First-principles data

Crystal & Space group & System & Method & Remark & Relative energy (lowest-energy step site set to zero) [eV] \\
\hline
Ru & No. 194 & adsorbed atomic N on the (0001) surface, N coordinated to 2 terrace Ru and 1 step-base Ru in an fcc site at the A step (close-packed, square microfacet) of the unreconstructed stepped (01$\bar{1}$9) surface, 10.5 Å mean terrace width, A/B steps alternating, 1 N every 8.1 Å along the step & GGA-PBEsol & not checked against measurements; on a coarse k-mesh; may be a saddle & 0.99 \\
Rh & No. 225 & adsorbed atomic O on the (111) surface, non-reconstructed (332) vicinal, 12.3 Å terraces between close-packed type-B steps with triangular microfacets, O binding to 2 Rh on the step edge and 1 at the step bottom, O–O spacing 8.0 Å along the step & GGA-PBEsol & not checked against measurements; on a coarse k-mesh; may be a saddle & 0.46 \\
Pt & No. 225 & adsorbed atomic O on the (111) surface, non-reconstructed (332) vicinal, 12.8 Å terraces between close-packed type-B steps with triangular microfacets, O binding to 2 Pt on the step edge and 1 at the step bottom, O–O spacing 8.3 Å along the step & GGA-PBEsol & not checked against measurements; on a coarse k-mesh; may be a saddle & 0.34 \\
Cu & No. 225 & adsorbed atomic H on the (100) surface, step-bound H with H–Cu bonds to 2 terrace and 2 step-base atoms, H–H spacing 7.6 Å along the step, steps running along [011] between 11.4 Å terraces on non-reconstructed vicinal (9 $\bar{1}$ 1) & GGA-PBEsol & not checked against measurements; on a coarse k-mesh; may be a saddle & 0.15 \\